LuAgMo2O8 [P-3m1], at 15 GPa by GGA-PBEsol -> calculated lowest direct band-gap energy E$_{dir}$ 2.481 eV; vs experiment: LuAgMo2O8 (scheelite-type, I41/a) at ambient pressure: band gap = 3.08 eV
CsCoC$_4$O$_4$ [I-4], -1.5% (001) biaxial strain by PET-OMat-S (machine-learned potential) -> volume per atom 19.3 Å^3/atom
TaPd [R-3m] by r²SCAN -> mass density 14.62 g/cm3, mean nearest-neighbor separation 2.846 Å, cell parameter a 2.849 Å, unit-cell parameter c 13.93 Å, minimum pair distance r$_{min}$ around Pd sites 2.846 Å
Mg$_2$Cd$_2$SSe$_3$ [P3m1] by MACE-MPA-0 (machine-learned potential) -> minimum optical phonon frequency ω$_{min}$ at the Γ point (imaginary modes negative) 31.17 cm⁻¹
IrRuNiSi$_3$ [Pm] by HSE -> calculated band-gap energy 0.00 eV
Hf$_5$TaAg$_2$ [P-4m2] by r²SCAN -> cell parameter a 5.433 Å, unit-cell parameter c 5.401 Å, mass density 13.43 g/cm3, mean nearest-neighbor separation 2.772 Å, minimum first-shell coordination distance d$_{min}$ of Ta 2.701 Å, largest Ta–ligand distance in the first coordination shell 3.305 Å
Mg2TaO3 [C2/m] by r²SCAN -> mass density 7.735 g/cm3, mean nearest-neighbor separation 2.065 Å, cell parameter a 5.212 Å, lattice parameter b 9.546 Å, unit-cell parameter c 2.867 Å, β (conventional cell) 123.3 deg
VGe2 [I4/mmm] by PET-OMAD-S (machine-learned potential) -> modulus of rigidity (Hill average) 99.64 GPa, Young's modulus E in the Hill approximation 241.3 GPa, elastic stiffness c11 213.0 GPa, elastic stiffness c12 124.8 GPa, elastic stiffness c13 73.12 GPa, elastic stiffness c33 284.0 GPa
V$_3$Mo$_2$Cr$_4$ [P-3m1], shear strain of +3% between the [1-100] and [11-20] directions by vdW-DF2 -> density of states within about 0.2 eV of the Fermi energy 0.604 states/eV per atom
YHgSTe [R-3m] by optB88-vdW -> calculated band-gap energy 0.00 eV
Mn2Fe2PdPt5Ni6 [Fmm2] by r²SCAN -> cell parameter a 7.362 Å, lattice parameter b 7.549 Å, unit-cell parameter c 15.04 Å, mass density 13.16 g/cm3, mean nearest-neighbor separation 2.570 Å
Nb$_3$O$_5$ [P1] by r²SCAN -> mass density 6.212 g/cm3, mean nearest-neighbor separation 2.048 Å, cell parameter a 5.091 Å, lattice parameter b 6.172 Å, unit-cell parameter c 6.800 Å, first-shell ⟨d⟩ at the O site 2.111 Å